Calculated properties

Crystal, Symmetry, Theory, ε∞ (isotropic average), Zero-frequency electronic refractive index (directional average)
orthorhombic magnesium silicon nitride, -, AM05, 4.339, 2.083
orthorhombic KNa₅H₄F₂, "Cmmm, orthorhombic", r2SCAN+D4, 2.480, 1.575